Q: What does r²SCAN+rVV10 give for Ag1 Al1 S1 Te1 [No. 9]?
A: The total magnetic moment per atom is 0.0 μ_B/atom.

Q: What does PBEsol give for Au1 Bi1 Cu2 Mg1 Pd1 [No. 8]?
A: The total magnetic moment per atom is 0.0 μ_B/atom.

Q: What does r²SCAN give for Fe1 Ga2 N3 [No. 36]?
A: The total magnetic moment per atom is 0.0 μ_B/atom.

Task: estimate the r²SCAN result for Ca1 Mg2 P2 [No. 164].
Answer: total magnetic moment per atom 0.0 μ_B/atom